Crystal; Case; Functional; Remark; Energy of substitution [eV]
fluorite-type PtSn2; Ru incorporated on the Sn sublattice (Ru_Sn), 1 out of 16; GGA-PBEsol; doubtful; 2.00